Simulation summary

* tantalum at a Σ7 (321)[-111] symmetrical tilt grain boundary in face-centered cubic copper, on Cu sites, solute coverage 4.18 atoms/nm²: DFT (r2SCAN) shortest Ta-Cu distance 2.60 Å, Bader charge of the Ta solute 1.26 e, expansion normal to the boundary, relative to the clean one 0.04 Å